| Formula | Symmetry | System | Method | Remark | Result | measured |
|---|---|---|---|---|---|---|
| Ag5Cu6Al | Cm | neutral H interstitial, 36-atom cell, from the pure elements | PET-OMat-S (machine-learned potential) | - | formation energy E_f 0.34 eV | - |
| CoNiInSb | P21 | (100) surface, 19.4 Å film | DFT-PBEsol | - | workfunction 4.41 eV | - |
| cubic KBaCoH6 | F-43m | - | PBEsol+DMFT | - | maximum long-time d-shell magnetic moment in the paramagnetic phase 0.019 μ_B; maximum short-time (τ = 0) d-shell moment 1.169 μ_B | - |
| HfZrW2C4 | C2/m | (010) surface, 6.3 Å film | DFT-HSE06 | doubtful: it includes the strain energy of another functional's geometry | surface energy per unit area 3.14 J/m² | - |
| rhombohedral WTi2Si2C5 | R3m | neutral W(Si) (site 1 of 2), relative to the pure elements, supercell of 40 atoms | DFT-r2SCAN | - | formation energy E_f 1.40 eV | - |
| monoclinic SnH2F2 | P21 | - | rVV10 | - | mean interlayer distance 5.438 Å | - |
| CaZnF5 | C2/c | Al substituting for Zn, 1 in 4 | HSEsol | - | D(E) averaged from about 0.4 eV below to about 0.4 eV above EF 0.255 states/eV per atom | - |
| rhombohedral CsRhSeS | R3m | - | DFT-HSE06 | - | average volume per atom 23.7 Å³/atom | - |
| orthorhombic ordered GaP0.4As0.2Sb0.4 | Imm2 | (100) surface, film 8.1 angstroms in thickness | DFT-HSE06 | - | computed energy band gap 1.20 eV | - |
| monoclinic Ni2GaS3 | Cc | (010) surface, film 16.2 angstroms in thickness | vdW-DF3-opt2 | - | workfunction 5.58 eV | - |
| Be4SeO7 | R3 | - | AK13 | - | hole effective mass (harmonic mean over directions) 3.076 m0 | - |
| orthorhombic TaW5Mo | Fmm2 | vanadium replacing W (site 1 of 5), x_V = 20% | DFT-r2SCAN | - | D(E) averaged from about 0.4 eV below to about 0.4 eV above EF 0.538 states/eV per atom | - |
| TiAu2Zn2 | Cmcm | - | r2SCAN-L | - | D(E) averaged from about 0.2 eV below to about 0.2 eV above EF 0.418 states/eV per atom | - |
| triclinic BaAg2SiSTe3 | P1 | Bi(Te) (site 3 of 3), x_Bi = 16.7% | mBEEF | doubtful | net spin magnetic moment per cell 0.076 μ_B; largest local magnetic moment (spin contribution) 0.017 μ_B | - |
| cubic PdGeTe | P213 | neutral Pd(Te), 24-atom simulation cell | DFT-HSE06 | - | D(E) averaged from about 0.4 eV below to about 0.4 eV above EF 0.308 states/eV per atom | - |
| monoclinic ordered MgGa1.5Al0.5O4 | C2/m | - | DFT-r2SCAN | - | a 10.04 Å; cell length b 5.769 Å; c 5.846 Å | - |
| tetragonal YGe | I41/amd | - | r2SCAN+rVV10 | doubtful: it includes the strain energy of another functional's geometry | formation energy from the elements -0.99 eV per atom | - |
| cubic MgTaRuIr | F-43m | neutral Ta(Ru), 32-atom simulation cell | PBE0 | doubtful: the moment doesn't fit the electron count, so bands are partly filled on this k-mesh | computed electronic gap between occupied and empty levels 0.000 eV; net spin magnetic moment per cell 0.750 μ_B; largest local magnetic moment (spin contribution) 0.413 μ_B | - |
| orthorhombic dibarium silicate | Pnma | Se(Si), substituted fraction x = 1/4 | DD-r2SCANH | - | computed widest band gap in the vicinity of the Fermi level 5.456 eV; computed electronic gap between occupied and empty levels 5.456 eV | - |
| triclinic Li4TeO5 | P-1 | Pb(Li) (site 2 of 5), substituted fraction x = 1/16 | DFT-PBEsol | - | ΔE_sub 4.75 eV | - |
| tetragonal Rb2MnF5 | P4/mmm | - | PBEsol+U | doubtful | computed widest band gap in the vicinity of the Fermi level 2.444 eV | - |
| trigonal AlB5N6 | P3m1 | Ga(B) (site 5 of 5), x_Ga = 20% | DFT-HSE06 | - | computed widest band gap in the vicinity of the Fermi level 3.984 eV; computed electronic gap between occupied and empty levels 3.984 eV | - |
| cubic zirconium pyrovanadate | Pa-3 | Ta(V), substituted fraction x = 1/8 | DFT-HSE06 | - | computed widest band gap in the vicinity of the Fermi level 4.136 eV; computed electronic gap between occupied and empty levels 4.136 eV | undoped ZrV2O7 (Pa-3): optical gap = 2.05 eV (ceramic, 298 K, UV-vis absorption) |
| MgSn2HgTe4 | P2/m | neutral Sn vacancy (site 2 of 2), 32-atom cell | AM05 | - | D(E) averaged from about 0.4 eV below to about 0.4 eV above EF 0.286 states/eV per atom | - |
| tetragonal TiWCu | P4/nmm | (100) surface, film 7.8 angstroms in thickness | EAM (force field) | - | surface energy per unit area 2.09 J/m² | - |
| rhombohedral ordered In0.2Al0.8As0.8Sb0.2 | R3m | (11-20) surface, film 4.1 angstroms in thickness | DFT-r2SCAN | - | surface energy per unit area 0.57 J/m² | - |
| Sb4Te3 | C2/m | - | rVV10 | - | computed electronic gap between occupied and empty levels 0.000 eV | - |
| TiNb2Ga4 | I4/mmm | (101) surface, 4.2 Å film | DFT-PBEsol | - | D(E) averaged from about 0.2 eV below to about 0.2 eV above EF 0.801 states/eV per atom | - |
| cubic FeCoNiAl | F-43m | neutral Co(Al), 32-atom simulation cell | DFT-r2SCAN | - | D(E) averaged from about 0.4 eV below to about 0.4 eV above EF 0.556 states/eV per atom; degree of spin polarisation around EF -45.84 %; largest local magnetic moment (spin contribution) 3.182 μ_B | - |
| monoclinic FePt2Ni6 | C2/m | (001) surface, film 21.6 angstroms in thickness | AM05 | doubtful: it includes the strain energy of another functional's geometry | surface energy per unit area 2.86 J/m² | - |
| rhombohedral LaBi2AlO6 | R3 | neutral V(O) (3-fold site), 30-atom simulation cell | rev-vdW-DF2 | - | computed widest band gap in the vicinity of the Fermi level 1.116 eV; computed electronic gap between occupied and empty levels 0.454 eV | - |
| tetragonal FeNi2W | P4/mmm | - | WC | - | D(E) averaged from about 0.4 eV below to about 0.4 eV above EF 0.766 states/eV per atom | - |